Calculated properties

r2SCAN-D4//ωB97X-D3(BJ) run on dissociative ionization of gas-phase ReO₃F by electron impact to give ReO₂F⁺ + O + 2e⁻ (remark: not checked against measurements) finished: thermochemical reaction threshold ΔE(0 K) = 16.32 eV
LAK on r2SCAN geometries run on InP:Si (F-43m, N_Si = 6.1×10²⁰ cm⁻³, 3.12% of P sites), periodic dopant array, charge state q = 0, cell fixed to the undoped r2SCAN+rVV10 lattice, no SOC (remark: the same calculation in HSE06 missed its lab check) finished: BM shift (undoped host, RBA, same hole density p) = 0.315 eV, plasma effective mass of holes (undoped host, rigid bands, same carrier density) = 0.551 m_e, unscreened Drude plasma frequency of the pure host with equivalent rigid-band hole doping = 1.24 eV
HSE06 on r2SCAN geometries run on gallium zinc oxide (amorphous, 1 Ga per 2 Zn), O atom (bonded to 1 Ga and 3 Zn at 1.94 to 2.11 Å), melt-quench model no. 2, without defects (remark: such values missed their lab check; a learned potential made the glass) finished: C_Q (e²qQ/h) of ¹⁷O = 2.80 MHz
LAK on r2SCAN geometries run on amorphous phase of In-Ga-Zn-O with 1:4:1 cation stoichiometry, O atom (neighbours Zn at 1.84 Å (which has 4 O), Ga at 1.92 Å (5 O), Ga at 1.93 Å (5 O); 2.4 Å from the defect) at interstitial H (charge -1; as H on metal; nearest metals Ga at 1.6 Å, Ga at 2.5 Å, In at 2.7 Å, Ga at 2.9 Å and Ga at 3.4 Å) (remark: such values missed their lab check; a learned potential made the glass; usually not the lowest form at this charge) finished: C_Q (e²qQ/h) of ¹⁷O = 5.01 MHz, asymmetry parameter of the nuclear quadrupole interaction = 0.23
LAK run on Re₃N [P-6m2], relaxed using the r2SCAN functional finished: ρλ along the a axis at constant λ = 10.5 ×10⁻¹⁶ Ω m², c-axis ρ₀λ figure of merit in the constant-mean-free-path approximation = 6.32 ×10⁻¹⁶ Ω m², resistivity times electron mean free path (same λ for all states, from the directional mean of the conductivity) = 8.59 ×10⁻¹⁶ Ω m²
DFT (PBEsol) run on Ge(100)-(2×1)-H phase with all dimers doubly occupied as H–Ge–Ge–H, band of the antisymmetric deformation of CH3 bonded to C (mixed with the scissor of CH2 bonded to C and N; 5 modes per cell) at the reacting site after the step Ge-H* + Hf(NEtMe)4 → Ge-Hf(NEtMe)3* + HNEtMe, supercell cross-section 1.3 nm² (remark: the product may have lower forms) finished: mean harmonic wavenumber weighted by IR intensity = 1409 cm⁻¹
RPBE//rev-vdW-DF2 run on cyclo[CH2CH2CH2CH2CH] adsorbed on Al-terminated γ-TiAl(110) (remark: the same calculation in rev-vdW-DF2 missed its lab check) finished: formation energy with CH₄(g) and H₂(g) as reference states = 5.17 eV
r2SCAN+rVV10 run on HF adsorbate on a clean RuO₂(110) substrate, coverage 0.85 per nm², reacted: split into F (on Ru) and H (on O), 1 F-H bond opened (remark: the slab's magnetism is unchecked; the slab's magnetism is probably much exaggerated) finished: closest bonding distance of adsorbate F to surface Ru = 1.91 angstrom, closest bonding distance of adsorbate H to surface O = 0.97 angstrom, length of the shortest O-H···F H-bond, measured from the surface H atom to the acceptor = 2.05 angstrom